At the HSE06 on r2SCAN geometries level, an O atom (bonded to 1 In, 2 Ga and 1 Zn; 2.92 Å from the defect) at an O vacancy holding two H (charge +2; as one H on metal and a hydroxyl; the missing O was bonded to 1 In, 1 Ga and 1 Zn; nearest metals Zn at 1.9 Å, Ga at 2.1 Å, In at 2.9 Å, Ga at 3.3 Å and Ga at 3.3 Å) in amorphous In-Ga-Zn-O (In:Ga:Zn = 1:2:1) (remark: such values missed their lab check; a learned potential made the glass; the sign means little, as η is near 1) shows a ¹⁷O C_Q of -2.67 MHz.
At the TASK on r2SCAN geometries level, heavily Ti-doped 4H-SiC (P6_3mc) with 6.25% substitution on the C sublattice (3.0×10²¹ cm⁻³) (neutral impurity under periodic boundary conditions, cubic-like (k) site surrounded by 4 Si, site-symmetry group m (Cs), cell held at the undoped r2SCAN lattice, without spin-orbit coupling) (remark: not checked against measurements; the structure may be peculiar to so small a cell) shows a computed mean energy of the second-lowest Ti d level in the gap (above the valence band edge) of 2.12 eV, a computed bottom of the second-lowest Ti d level in the gap (above the valence band edge) of 1.66 eV, a computed top of the second-lowest Ti d level in the gap (above the valence band edge) of 2.77 eV, a filling of the second-lowest Ti d level in the gap of 100 % and a share on Ti of the second-lowest Ti d level in the gap of 52 %.